{"formula": "SrAuCuSi2", "sg": "No. 119", "case": "under uniaxial strain of -1.6% in the [001] direction", "xc": "DFT-HSE06", "density of states within about 0.2 eV of the Fermi level [states/eV per atom]": 0.268, "energy relative to the unstrained cell [meV/atom]": 1.709, "uniaxial stress, positive in tension [GPa]": -1.999}